TM predicts that a gold dopant on a platinum site (AuPt) (6-fold site) in La<sub>3</sub>Pt<sub>4</sub>Ga<sub>4</sub> [#12] (1-in-12 replacement) (remark: doubtful: it includes the strain energy of another functional's geometry) has a substitution energy of 0.87 eV.
DFT (LDA) predicts that a cadmium dopant on a tantalum site (CdTa) in anti-CdI2-type tantalum hemicarbide (1-in-18 replacement) (remark: doubtful: it includes the strain energy of another functional's geometry) has a substitution energy of 3.56 eV.
DFT (LDA) gives an iridium dopant on a platinum site (IrPt) in Rh<sub>2</sub>Pt [#164] (1-in-9 replacement) (remark: doubtful: it includes the strain energy of another functional's geometry) a substitution energy of 0.05 eV.
DFT (r2SCAN) predicts that a tin dopant on a phosphorus site (SnP) (site 1 of 2) in CaP (calcium monophosphide) [#189] (1-in-18 replacement) (remark: doubtful) has a substitution energy of 2.31 eV.
rVV10 gives a bismuth dopant on a niobium site (BiNb) in NbReS<sub>4</sub> [#2] (1-in-6 replacement) a substitution energy of 3.88 eV.
r²SCAN+D3(BJ)-ATM+SOC gives a gold dopant on a palladium site (AuPd) (12-fold site) in Pd<sub>5</sub>InGe [#123] (1-in-20 replacement) a substitution energy of 0.10 eV.
DFT (r2SCAN) predicts that a gallium dopant on a germanium site (GaGe) (site 2 of 2) in MgSnGe<sub>2</sub>O<sub>6</sub> [#146] (1-in-8 replacement) has a substitution energy of 0.67 eV.
SevenNet-l3i5+D3(BJ) (machine-learned potential) gives a molybdenum dopant on a silver site (MoAg) in chalcopyrite silver aluminium telluride (1-in-8 replacement) a substitution energy of 2.96 eV.
r²SCAN+D4 predicts that a zinc dopant on a cadmium site (ZnCd) (site 1 of 3) in Cd<sub>3</sub>Hg<sub>5</sub>Se<sub>8</sub> [#6] (1-in-6 replacement) has a substitution energy of -0.07 eV.
AM05 gives a tellurium dopant on an arsenic site (TeAs) (site 2 of 2) in Ga<sub>3</sub>As<sub>2</sub>Sb [#157] (1-in-12 replacement) (remark: doubtful: it includes the strain energy of another functional's geometry) a substitution energy of 0.46 eV.
rVV10 gives a hafnium dopant on a titanium site (HfTi) (7-fold site) in Ti<sub>5</sub>Te<sub>4</sub> [#87] (1-in-15 replacement) (remark: doubtful: it includes the strain energy of another functional's geometry) a substitution energy of 0.21 eV.
DFT (r2SCAN) predicts that a lead dopant on an indium site (PbIn) in LaZnIn [#186] (1-in-8 replacement) has a substitution energy of 0.04 eV.
OFR2 gives Te substituting for As in Co3AsO8 [R-3m] (1 in 4) (remark: doubtful: it includes the strain energy of another functional's geometry) a substitution energy of 0.55 eV.
DFT (LDA) gives a selenium dopant on a phosphorus site (SeP) (site 2 of 3) in In<sub>3</sub>Ga<sub>4</sub>P<sub>3</sub>As<sub>4</sub> [#8] (1-in-9 replacement) (remark: doubtful: it includes the strain energy of another functional's geometry) a substitution energy of 0.07 eV.
PBEsol+D3 gives an iodine dopant on a selenium site (ISe) (next to 1 As and 1 Se) in As<sub>2</sub>Se<sub>5</sub> (arsenic pentaselenide) [#43] (1-in-20 replacement) (remark: doubtful: it includes the strain energy of another functional's geometry) a substitution energy of -0.06 eV.
DFT (LDA) gives a nickel dopant on a magnesium site (NiMg) in cubic magnesium nitride (1-in-24 replacement) (remark: doubtful: it includes the strain energy of another functional's geometry) a substitution energy of 3.38 eV.